First-principles data

## Y3PdGe3 (space group C2/m)
r2SCAN results
remark: metallic, and in good metals electrons carry most of the heat
bulk/shear modulus ratio: 1.62
v_l: 5.09 km s⁻¹
S-wave velocity V_S: 2.96 km s⁻¹
average speed of sound: 3.29 km s⁻¹
Debye temperature θ_D: 352 K
minimum lattice thermal conductivity: 0.80 W/m-K

## AuCa₂Si₂ (space group #12)
r2SCAN results
remark: metallic, and in good metals electrons carry most of the heat
bulk/shear modulus ratio: 1.31
v_l: 4.26 km s⁻¹
S-wave velocity V_S: 2.62 km s⁻¹
average speed of sound: 2.89 km s⁻¹
Debye temperature θ_D: 306 K
minimum lattice thermal conductivity: 0.67 W/m-K

## Ag₅Ge (space group #65)
r2SCAN results
remark: metallic, and in good metals electrons carry most of the heat
bulk/shear modulus ratio: 4.44
v_l: 3.62 km s⁻¹
S-wave velocity V_S: 1.51 km s⁻¹
average speed of sound: 1.70 km s⁻¹
Debye temperature θ_D: 196 K
minimum lattice thermal conductivity: 0.55 W/m-K

## SnInPd₄Sr₂ (space group #164)
r2SCAN results
remark: metallic, and in good metals electrons carry most of the heat
bulk/shear modulus ratio: 2.07
v_l: 3.49 km s⁻¹
S-wave velocity V_S: 1.89 km s⁻¹
average speed of sound: 2.11 km s⁻¹
Debye temperature θ_D: 218 K
minimum lattice thermal conductivity: 0.49 W/m-K

## Pd₈Mn₂Te (space group #12)
r2SCAN results
remark: metallic, and in good metals electrons carry most of the heat
bulk/shear modulus ratio: 3.59
v_l: 4.40 km s⁻¹
S-wave velocity V_S: 1.98 km s⁻¹
average speed of sound: 2.23 km s⁻¹
Debye temperature θ_D: 267 K
minimum lattice thermal conductivity: 0.75 W/m-K

## In₂FeY₆ (space group #189)
r2SCAN results
remark: metallic, and in good metals electrons carry most of the heat
bulk/shear modulus ratio: 1.87
v_l: 4.16 km s⁻¹
S-wave velocity V_S: 2.33 km s⁻¹
average speed of sound: 2.59 km s⁻¹
Debye temperature θ_D: 253 K
minimum lattice thermal conductivity: 0.53 W/m-K

## FeSmSi (space group #129)
r2SCAN results
remark: metallic, and in good metals electrons carry most of the heat
bulk/shear modulus ratio: 1.94
v_l: 4.60 km s⁻¹
S-wave velocity V_S: 2.55 km s⁻¹
average speed of sound: 2.84 km s⁻¹
Debye temperature θ_D: 316 K
minimum lattice thermal conductivity: 0.76 W/m-K

## NiCr3(SO4)6 (space group R3)
r²SCAN+U results
bulk/shear modulus ratio: 1.49
v_l: 6.10 km s⁻¹
S-wave velocity V_S: 3.63 km s⁻¹
average speed of sound: 4.02 km s⁻¹
Debye temperature θ_D: 517 K
minimum lattice thermal conductivity: 1.4 W/m-K

## PdZr₂As₂ (space group #194)
r2SCAN results
remark: metallic, and in good metals electrons carry most of the heat
bulk/shear modulus ratio: 2.65
v_l: 5.22 km s⁻¹
S-wave velocity V_S: 2.62 km s⁻¹
average speed of sound: 2.93 km s⁻¹
Debye temperature θ_D: 328 K
minimum lattice thermal conductivity: 0.82 W/m-K

## Ni₅Cr (space group #189)
r2SCAN results
remark: metallic, and in good metals electrons carry most of the heat
bulk/shear modulus ratio: 2.34
v_l: 6.06 km s⁻¹
S-wave velocity V_S: 3.16 km s⁻¹
average speed of sound: 3.54 km s⁻¹
Debye temperature θ_D: 475 K
minimum lattice thermal conductivity: 1.4 W/m-K

## AlIn₂Ti₅ (space group #139)
r2SCAN results
remark: metallic, and in good metals electrons carry most of the heat
bulk/shear modulus ratio: 1.98
v_l: 5.54 km s⁻¹
S-wave velocity V_S: 3.04 km s⁻¹
average speed of sound: 3.39 km s⁻¹
Debye temperature θ_D: 385 K
minimum lattice thermal conductivity: 0.94 W/m-K

## Y5Mg4Zr (space group P4/mmm)
r2SCAN results
remark: metallic, and in good metals electrons carry most of the heat
bulk/shear modulus ratio: 1.76
v_l: 4.62 km s⁻¹
S-wave velocity V_S: 2.62 km s⁻¹
average speed of sound: 2.92 km s⁻¹
Debye temperature θ_D: 287 K
minimum lattice thermal conductivity: 0.60 W/m-K

## Sc₄Mn₃LaO₁₂ (space group #204)
r²SCAN+U results
bulk/shear modulus ratio: 1.97
v_l: 8.04 km s⁻¹
S-wave velocity V_S: 4.43 km s⁻¹
average speed of sound: 4.93 km s⁻¹
Debye temperature θ_D: 651 K
minimum lattice thermal conductivity: 1.8 W/m-K

## MnFe3N4 (space group I-42m)
r2SCAN results
remark: metallic, and in good metals electrons carry most of the heat
bulk/shear modulus ratio: 3.01
v_l: 6.57 km s⁻¹
S-wave velocity V_S: 3.15 km s⁻¹
average speed of sound: 3.54 km s⁻¹
Debye temperature θ_D: 476 K
minimum lattice thermal conductivity: 1.5 W/m-K

## AlBa₂SbO₆ (space group #225)
r2SCAN results
bulk/shear modulus ratio: 1.61
v_l: 6.67 km s⁻¹
S-wave velocity V_S: 3.89 km s⁻¹
average speed of sound: 4.31 km s⁻¹
Debye temperature θ_D: 551 K
minimum lattice thermal conductivity: 1.5 W/m-K

## BGSe (space group #7)
r²SCAN+rVV10 results
bulk/shear modulus ratio: 2.04
v_l: 3.39 km s⁻¹
S-wave velocity V_S: 1.85 km s⁻¹
average speed of sound: 2.06 km s⁻¹
Debye temperature θ_D: 206 K
minimum lattice thermal conductivity: 0.45 W/m-K

## CoY₂C (space group #71)
r²SCAN+rVV10 results
remark: metallic, and in good metals electrons carry most of the heat
bulk/shear modulus ratio: 1.75
v_l: 4.95 km s⁻¹
S-wave velocity V_S: 2.82 km s⁻¹
average speed of sound: 3.14 km s⁻¹
Debye temperature θ_D: 342 K
minimum lattice thermal conductivity: 0.79 W/m-K

## C₄H₁₇N₂O₁₂P₃Zn₂ (space group #7)
r²SCAN+rVV10 results
bulk/shear modulus ratio: 2.44
v_l: 4.97 km s⁻¹
S-wave velocity V_S: 2.56 km s⁻¹
average speed of sound: 2.87 km s⁻¹
Debye temperature θ_D: 411 K
minimum lattice thermal conductivity: 1.3 W/m-K

## Y2Ru3PtSi4 (space group P-4m2)
r2SCAN results
remark: metallic, and in good metals electrons carry most of the heat
bulk/shear modulus ratio: 1.72
v_l: 6.09 km s⁻¹
S-wave velocity V_S: 3.48 km s⁻¹
average speed of sound: 3.87 km s⁻¹
Debye temperature θ_D: 452 K
minimum lattice thermal conductivity: 1.1 W/m-K

## Pt₃Si (space group #11)
r2SCAN results
remark: metallic, and in good metals electrons carry most of the heat
bulk/shear modulus ratio: 4.22
v_l: 4.05 km s⁻¹
S-wave velocity V_S: 1.72 km s⁻¹
average speed of sound: 1.94 km s⁻¹
Debye temperature θ_D: 235 K
minimum lattice thermal conductivity: 0.68 W/m-K

## RhMg₂Sc₂ (space group #139)
r2SCAN results
remark: metallic, and in good metals electrons carry most of the heat
bulk/shear modulus ratio: 2.01
v_l: 5.19 km s⁻¹
S-wave velocity V_S: 2.84 km s⁻¹
average speed of sound: 3.17 km s⁻¹
Debye temperature θ_D: 344 K
minimum lattice thermal conductivity: 0.81 W/m-K

## Al₂NiSc₆ (space group #189)
r2SCAN results
remark: metallic, and in good metals electrons carry most of the heat
bulk/shear modulus ratio: 1.81
v_l: 6.21 km s⁻¹
S-wave velocity V_S: 3.50 km s⁻¹
average speed of sound: 3.90 km s⁻¹
Debye temperature θ_D: 421 K
minimum lattice thermal conductivity: 0.97 W/m-K

## NbYB₄ (space group #191)
r2SCAN results
remark: metallic, and in good metals electrons carry most of the heat
bulk/shear modulus ratio: 1.02
v_l: 9.32 km s⁻¹
S-wave velocity V_S: 6.08 km s⁻¹
average speed of sound: 6.67 km s⁻¹
Debye temperature θ_D: 909 K
minimum lattice thermal conductivity: 2.5 W/m-K

## La3IrPt2Ga3 (space group P-62m)
r2SCAN results
remark: metallic, and in good metals electrons carry most of the heat
bulk/shear modulus ratio: 2.78
v_l: 3.72 km s⁻¹
S-wave velocity V_S: 1.83 km s⁻¹
average speed of sound: 2.06 km s⁻¹
Debye temperature θ_D: 220 K
minimum lattice thermal conductivity: 0.53 W/m-K

## HfLaSbO₆ (space group #163)
r2SCAN results
bulk/shear modulus ratio: 2.42
v_l: 5.61 km s⁻¹
S-wave velocity V_S: 2.90 km s⁻¹
average speed of sound: 3.24 km s⁻¹
Debye temperature θ_D: 396 K
minimum lattice thermal conductivity: 1.1 W/m-K

## Rh₂CaGeSi (space group #107)
r2SCAN results
remark: metallic, and in good metals electrons carry most of the heat
bulk/shear modulus ratio: 1.65
v_l: 5.72 km s⁻¹
S-wave velocity V_S: 3.31 km s⁻¹
average speed of sound: 3.68 km s⁻¹
Debye temperature θ_D: 424 K
minimum lattice thermal conductivity: 1.0 W/m-K

## LaPbRbCl₆ (space group #163)
r²SCAN+rVV10 results
bulk/shear modulus ratio: 3.54
v_l: 2.48 km s⁻¹
S-wave velocity V_S: 1.12 km s⁻¹
average speed of sound: 1.27 km s⁻¹
Debye temperature θ_D: 115 K
minimum lattice thermal conductivity: 0.24 W/m-K

## SnAl₃Au₄La₂ (space group #115)
r2SCAN results
remark: metallic, and in good metals electrons carry most of the heat
bulk/shear modulus ratio: 2.60
v_l: 3.91 km s⁻¹
S-wave velocity V_S: 1.97 km s⁻¹
average speed of sound: 2.21 km s⁻¹
Debye temperature θ_D: 236 K
minimum lattice thermal conductivity: 0.56 W/m-K

## ordered CaIn₀.₈Ga₀.₂ (space group #123)
r2SCAN results
remark: metallic, and in good metals electrons carry most of the heat
bulk/shear modulus ratio: 1.64
v_l: 3.98 km s⁻¹
S-wave velocity V_S: 2.31 km s⁻¹
average speed of sound: 2.57 km s⁻¹
Debye temperature θ_D: 253 K
minimum lattice thermal conductivity: 0.53 W/m-K

## Pt₅CoNb₂ (space group #38)
r2SCAN results
remark: metallic, and in good metals electrons carry most of the heat
bulk/shear modulus ratio: 2.44
v_l: 4.87 km s⁻¹
S-wave velocity V_S: 2.50 km s⁻¹
average speed of sound: 2.80 km s⁻¹
Debye temperature θ_D: 337 K
minimum lattice thermal conductivity: 0.89 W/m-K

## CoGdSi (space group #129)
r2SCAN results
remark: metallic, and in good metals electrons carry most of the heat
bulk/shear modulus ratio: 1.43
v_l: 4.80 km s⁻¹
S-wave velocity V_S: 2.89 km s⁻¹
average speed of sound: 3.19 km s⁻¹
Debye temperature θ_D: 366 K
minimum lattice thermal conductivity: 0.87 W/m-K

## Ir₄TiY₂Ge₃ (space group #115)
r2SCAN results
remark: metallic, and in good metals electrons carry most of the heat
bulk/shear modulus ratio: 3.37
v_l: 4.62 km s⁻¹
S-wave velocity V_S: 2.13 km s⁻¹
average speed of sound: 2.40 km s⁻¹
Debye temperature θ_D: 274 K
minimum lattice thermal conductivity: 0.72 W/m-K